* 4H-silicon carbide [P6₃mc], (Al_{Si}–P_{C}) defect complex, 4H polytype, charge 0, on the C site with 4 Si at 1.89 Å and the Si site with 4 C at 1.88 to 1.89 Å, atom: P with 3 Si at 2.13 Å and 1 Al at 2.23 Å, part of the defect: PBEsol ΔSCF on r2SCAN geometries (remark: such values missed their lab check, which had only other elements) core-level P 2p binding-energy shift (relative to P on Si's site at charge +1) -3.67 eV
* zinc-blende gallium phosphide [F4̄3m], (N_{P}–V_{Ga}) defect complex, charge -3, atom: P with 3 Ga at 2.31 to 2.32 Å, 2.1 Å from the defect: HSE06 ΔSCF on r2SCAN geometries (remark: such values missed their lab check, which had only other elements; one k-point can split like atoms by about 0.3 eV) core-level P 2p binding-energy shift (relative to the perfect crystal) -1.67 eV
* zinc-blende indium phosphide, (P_{In}–V_{In}) defect complex, charge -1, atom: P with 3 In at 2.52 to 2.53 Å, 2.2 Å from the defect: HSE06 ΔSCF on r2SCAN geometries (remark: such values missed their lab check, which had only other elements; one k-point can split like atoms by about 0.3 eV) core-level P 2p binding-energy shift (relative to the perfect crystal) -0.93 eV
* hexagonal gallium nitride, (P_{N}–Beᵢ) defect complex, charge +2, atom: P with 4 Ga at 2.20 to 2.23 Å, part of the defect: PBEsol ΔSCF on r2SCAN geometries (remark: such values missed their lab check, which had only other elements) core-level P 2p binding-energy shift (relative to P on Ga's site at charge +2) -4.91 eV